| formula | case | functional | remark | density of states at the Fermi level [states/(eV atom)] |
|---|---|---|---|---|
| a-Ru₆₀Si₁₅O₂₅ | melt-quenched | PBEsol | its elements have begun to separate, so it may depend on the cell's size; not fully relaxed; a learned potential made the glass | 0.69 |